Simulation summary

TlFeAlF6 (#5) | r2SCAN+U | net moment 0.44 μB/atom
CuF2 (Cmmm) | r2SCAN+U | net moment 0.00 μB/atom
Sr2TiWO6 (#2) | r2SCAN+U | net moment 0.00 μB/atom
Nb3Fe8In (#156) | r²SCAN | net moment 1.40 μB/atom